formula	system	theory	remark	transition level above valence band of 4H-SiC (+1/-1) [eV]
interstitial H near the interface of SiO2 on the polar faces of 4H-SiC (model 3)	2.3 Å into the 4H-SiC from interface 2, the C face, (000-1), of 4H-SiC against SiO2, bonded to 1 C at charge +1, bonded to 3 Si at charge -1	HISS	one site in one model; its depth differs with its charge; the same calculation in HSE06 missed its lab check	2.46